[PBE0] Ta3VO10 (Pm): calculated minimum direct band gap = 3.724 eV
[r²SCAN] InGaTe2 (I222), +1.6% biaxial strain in the (001) plane: calculated minimum direct band gap = 0.378 eV
[GGA-PBEsol] ordered Hg0.5Zn0.5S (No. 3), uniaxial strain ∥ [001]: -1.2%: calculated minimum direct band gap = 0.569 eV
[HSE06@PBE] ZnIn2O4 (Pnma): calculated minimum direct band gap = 2.137 eV